Simulation summary

r2SCAN gives a dilute N impurity in orthorhombic Ti3MoC3 (Cmcm) a C-site substitutional solution enthalpy of N of -2.94 eV, a C-site substitutional solution enthalpy of N at solute saturation of 0.22 eV and a volume change per N atom substituting for C of -1.5 Å³.
r2SCAN predicts that a dilute N impurity in Ti5Si2C3 MAX phase has a C-site substitutional solution enthalpy of N of -2.91 eV, a C-site substitutional solution enthalpy of N at solute saturation of 0.10 eV and a volume change per N atom substituting for C of -2.2 Å³.
PBEsol gives a dilute N impurity in monoclinic ZrNb5C5 (C2/m) a C-site substitutional solution enthalpy of N of -2.93 eV, a C-site substitutional solution enthalpy of N at solute saturation of 0.36 eV and a volume change per N atom substituting for C of -1.2 Å³.
PBEsol predicts that a dilute N solute in Nb4AlC2 (Cmcm) has a C-site substitutional solution enthalpy of N of -2.47 eV, a C-site substitutional solution enthalpy of N at solute saturation of 0.35 eV and a volume change per N atom substituting for C of -1.2 Å³.